Within HSE06 on r2SCAN geometries, an O atom (bonded to 2 In and 1 Zn at 1.89 to 2.14 Å) in non-crystalline InGaZnO4 formed by cooling at 3 kelvin per picosecond (defect-free, melt-quenched sample 4) (remark: such values missed their lab check; a learned potential made the glass) is found to have a ¹⁷O quadrupolar coupling constant C_Q of 5.68 MHz.